Calculated properties

Compound  Space group  System  Method  Remark  Result
RhTe  P6_3/mmc  single-crystalline, (0001) top surface, in-plane current with I ⟂ [11-20], specularity parameter p = 0 at all surfaces  r2SCAN + a Boltzmann size-effect model  not checked against measurements; its bulk resistivity comes from a calculation that missed its lab check  ρ_film (5 nm, 295 K) 47.4 μΩ cm; ρ_film (10 nm, 295 K) 37.0 μΩ cm; ρ_film (20 nm, 295 K) 32.1 μΩ cm
the gas-phase ion-pair formation e⁻ + GaMe(OtBu) → GaMe⁺ + OtBu⁻ + e⁻  -  -  r2SCAN-D4//ωB97X-D3(BJ)  not checked against measurements  0 K thermochemical threshold energy 8.48 eV
a-In–Ga–Zn–O with cation ratio In:Ga:Zn = 2:1:1  -  O atom (bonded to 3 In and 1 Zn; 3.75 Å from the defect) at an O vacancy (charge +2; the missing O was bonded to 2 In, 1 Ga and 1 Zn; nearest metals Zn at 2.2 Å, Ga at 2.4 Å, In at 2.4 Å, In at 2.6 Å and Zn at 3.5 Å)  r2SCAN  such values missed their lab check; a learned potential made the glass  ¹⁷O quadrupole coupling constant (C_Q) 3.24 MHz; EFG asymmetry parameter η 0.51
a-InGaZnO4 at a low density of 5.53 g/cm³  -  O atom (bonded to 2 In and 1 Zn; to 3 In and 1 Zn without the defect; 3.77 Å from the defect) at an O vacancy holding one H (charge -1; as H on metal; the missing O was bonded to 2 In and 1 Ga; nearest metals In at 1.9 Å, Ga at 1.9 Å, In at 2.1 Å, Zn at 3.9 Å and Zn at 3.9 Å)  HSE06 on r2SCAN geometries  such values missed their lab check; a learned potential made the glass; metals trap two of the electrons, and in HSE06 such forms are almost never as stable as charge +1  ¹⁷O quadrupole coupling constant (C_Q) 5.87 MHz
regular Si-Si bond with added 2 H near the interface of SiO2 on Si(001) (model 2)  -  in the silicon, 1.9 Å away from interface 1  TASK  one site in one model; shallow levels aren't counted; the defect moves or rebonds away from this site  equilibrium charge state for any Fermi level position in the Si gap 0.00 e
Fe + Ir system (two neutral atoms in free space)  -  lowest-energy state found, with respect to the isolated atoms  scalar-relativistic r2SCAN  not checked against measurements  interaction energy ΔE_int at 0.3 Å 10919.9 eV; interaction energy ΔE_int at 0.35 Å 7222.1 eV; interaction energy ΔE_int at 0.4 Å 4883.2 eV; interaction energy ΔE_int at 0.45 Å 3411.9 eV; interaction energy ΔE_int at 0.5 Å 2450.7 eV; interaction energy ΔE_int at 0.6 Å 1320.2 eV
Ru(EtCp)2 adsorbed on bare NiAl(110)  -  associative (non-dissociative) adsorption at 1.08 nm⁻²  r2SCAN+rVV10  -  minimum nonbonded H(ads)···Ni(surf) distance 2.58 angstrom; largest change in d(Ru–C) from the free to the adsorbed molecule 0.022 angstrom
(-111)-oriented monoclinic HfO2 after surface hydroxylation (2.3 × 10¹⁴ terminal and 2.3 × 10¹⁴ bridging OH groups/cm²)  -  N atom (bonded to 2 C and Ta; one of 5 alike) of intact adsorbed Ta(NMe2)5, at a coverage of 0.76/nm²  HSE06 ΔSCF on r2SCAN+rVV10 geometries  its lab check passed, but had no case like this; at best metastable, as a reacted form is lower  N 1s binding energy (referenced to the vacuum level of the adsorbate-free surface, calibrated to one measured line) 402.17 eV